Computed values

formula & space group & case & theory & result \\
\hline
Cd3Zn2Al & Cmmm, no. 65 & - & PET-OMAD-S (machine-learned potential) & lowest q = 0 optical phonon frequency ν_opt (minus sign if imaginary) -28.24 cm^-1 \\
LaPtSi & I41md & -0.5% biaxial strain in the (001) plane & HSE06 & lowest q = 0 optical phonon frequency ν_opt (minus sign if imaginary) 66.84 cm^-1 \\
LaAuO2 & R-3m, no. 166 & +1.5% biaxial (0001) strain at constant perpendicular cell length & BLYP & lowest q = 0 optical phonon frequency ν_opt (minus sign if imaginary) 76.25 cm^-1 \\
LaIr5Al2 & I4/mmm, no. 139 & - & SG4 & lowest q = 0 optical phonon frequency ν_opt (minus sign if imaginary) 81.24 cm^-1 \\
Al & P6/mmm, no. 191 & - & HSE06 & lowest q = 0 optical phonon frequency ν_opt (minus sign if imaginary) -76.66 cm^-1 \\
Ti2S & P63/mmc & on the lattice of Ti2Se & HSE06 & lowest q = 0 optical phonon frequency ν_opt (minus sign if imaginary) 115.6 cm^-1 \\
La2Zn2AsSbO2 & P4mm, no. 99 & +0.8% equibiaxial strain in (001) & PBEsol & lowest q = 0 optical phonon frequency ν_opt (minus sign if imaginary) 53.21 cm^-1 \\
BeHF & I212121 & -3% biaxial strain in the (100) plane, other dimensions held & PBEsol & lowest q = 0 optical phonon frequency ν_opt (minus sign if imaginary) 130.4 cm^-1; average high-frequency dielectric constant 2.225; directionally averaged long-wavelength refractive index 1.492 \\
RbCuO2 & Cmcm & - & r2SCAN & lowest q = 0 optical phonon frequency ν_opt (minus sign if imaginary) 69.37 cm^-1 \\
BaFe2PAs & I4mm, no. 107 & - & r2SCAN & lowest q = 0 optical phonon frequency ν_opt (minus sign if imaginary) 95.58 cm^-1 \\
Hf3W2 & R-3m, no. 166 & in the unit cell of Ta3W2 & r2SCAN & lowest q = 0 optical phonon frequency ν_opt (minus sign if imaginary) 108.6 cm^-1 \\
Ti3Mn & Immm, no. 71 & P = 3 GPa & PET-OMAD-S (machine-learned potential) & lowest q = 0 optical phonon frequency ν_opt (minus sign if imaginary) 161.9 cm^-1 \\
A15 V3Si & Pm-3n, no. 223 & -0.8% strain applied along the [111] axis & HSE06 & lowest q = 0 optical phonon frequency ν_opt (minus sign if imaginary) -379.4 cm^-1 \\
Mg4ZnS2Se3 & Imm2, no. 44 & +1.5% equibiaxial strain in (001) & r2SCAN & lowest q = 0 optical phonon frequency ν_opt (minus sign if imaginary) 56.22 cm^-1; average high-frequency dielectric constant 4.394; directionally averaged long-wavelength refractive index 2.096 \\
Ti2B & R3m, no. 160 & - & r2SCAN & lowest q = 0 optical phonon frequency ν_opt (minus sign if imaginary) 79.51 cm^-1 \\
Na2TlNbO4 & I-42m, no. 121 & -1% equibiaxial strain in (001) & GAM & lowest q = 0 optical phonon frequency ν_opt (minus sign if imaginary) 51.18 cm^-1; average high-frequency dielectric constant 3.537; directionally averaged long-wavelength refractive index 1.881; birefringence (ne − no) -0.091 \\